Computed values

YTaO4 [I41/amd] by PBEsol -> elastic modulus C13 86.15 GPa, elastic modulus C33 267.3 GPa, elastic modulus C44 29.85 GPa, Poisson's ratio νH in the Hill approximation 0.359, longitudinal sound velocity vl (polycrystalline) 5.521 km s⁻¹, polycrystalline transverse sound velocity 2.586 km s⁻¹
RbLaO2 [R3m] by r2SCAN -> electron effective mass m* 0.52 m_e